DFT results

r²SCAN predicts that SrRh2B2 (Fddd, orthorhombic) has an enthalpy of formation of -0.65 eV/atom.
r²SCAN predicts that La8Co2Rh3 (C2/m, monoclinic) has an enthalpy of formation of -0.36 eV/atom.
r²SCAN gives SrFe4Sn6 (Fmm2, orthorhombic) an enthalpy of formation of -0.01 eV/atom.
r²SCAN+rVV10 gives RuHCl6 (C2/m, monoclinic) an enthalpy of formation of -0.65 eV/atom.